According to SCAN, PbHg2ZnS4 [Pmm2] has a calculated energy band gap of 0.79 eV.
According to HSE06+BSE, rhombohedral ZnZrF6 [R-3] has a binding energy Eb of the lowest-energy direct exciton of 2.553 eV, an EX (lowest bright state) of 6.521 eV and a refractive index n at 589 nm with electron-hole interaction of 1.571.
According to HISS, orthorhombic TiWPtAl3 [Amm2] (-2% strain applied along the [010] axis) has a mean density of states in a window of roughly ±0.2 eV centred on EF of 0.194 states/eV per atom, a strain energy of 2.791 meV/atom and a uniaxial tensile stress (negative in compression) of -3.217 GPa.
At the DFT-PBEsol level, monoclinic ordered SnSe0.25S0.75 [Cm] shows a cell volume per atom of 29.4 Å³ per atom.
At the PET-OMat-S (machine-learned potential) level, orthorhombic ordered Mg0.5Cd0.5As2 [F222] (1/1 superlattice) shows a B0 of 33 GPa.
At the RS-DDH level, Cd2Zn3S2Se3 [Imm2] (+0.5% biaxial strain in the (001) plane) shows a calculated energy band gap of 2.11 eV.
At the DFT-PBEsol level, rhombohedral In3Al2AsSb4 [R3m] ((0001) biaxial strain, ε = -1.5%) shows a cell volume per atom of 30.4 Å³ per atom.
According to OFR2, monoclinic PdNiTe4 [P2/m] (applied [001]–[010] shear of +6.75%) has a mean density of states in a window of roughly ±0.2 eV centred on EF of 0.489 states/eV per atom.
At the DFT-r2SCAN level, tetragonal Mg2HgO3 [I4/mmm] shows a cell volume per atom of 11.5 Å³ per atom.
According to DFT-r2SCAN, rhombohedral InGaAl3N5 [R3m] has a unit-cell edge length a of 3.188 Å, a unit-cell edge length c of 39.51 Å, a ρ_calc of 4.806 g/cm³ and a ⟨dNN⟩ of 1.917 Å.
At the PET-MAD-S 1.6 (machine-learned potential) level, tetragonal LiZn2GaAl [I-4m2] (remark: doubtful: the cell is unstable against strain in DFT) shows an elastic constant C44 of 32.52 GPa and a Voigt-Reuss-Hill Poisson ratio ν_VRH of 0.312.
According to SCAN+rVV10, tetragonal ordered PbS0.75Se0.25 [P4/mmm] has a cell volume per atom of 26.9 Å³ per atom.